First-principles data

We ran r2SCAN on Ce3ThU2N6 (C2/m) and found that its net moment is 0.00 μB per atom. When La3YBi5 (P63/mcm) is calculated with r²SCAN+rVV10, the nearest neighbours (Y–Bi) is 3.14 Å, the nearest neighbours (Bi–Bi) is 3.34 Å and the nearest neighbours (La–Bi) is 3.36 Å. When PtAg5Zn6 (Immm) is calculated with r2SCAN, the states at Fermi level with spin-orbit coupling is 0.25 per eV per atom. We ran r2SCAN on CaPd4In6 (P-6m2) and found that its resistivity times mean free path along worst axis is 20.0 ×10⁻¹⁶ Ω m². When Ca2Ir5SnSi2 (P4/mbm) is calculated with r2SCAN, the states at the Fermi level is 0.24 per eV per atom. We ran r²SCAN+rVV10 on Ba2MgPuS5 (Cmc21) and found that its electron density of states mass is 7.2 m_e, its effective density of conduction states at 300 K is 4.8e+20 per cm³, its distance to the next conduction band of its spin is 0.00 eV, its distance to the conduction bottom of the other spin is 1.33 eV, its hole mass is 2.4 m_e and its hole density of states mass is 1.8 m_e. We ran r2SCAN on Sc6PdAl3 (P21/m) and found that its nearest neighbours (Sc–Pd) is 2.75 Å and its nearest neighbours (Sc–Al) is 2.86 Å. When Ba4PbF10 (I4/mmm) is calculated with r2SCAN, the hole mass (in the ab plane) is 3.8 m_e.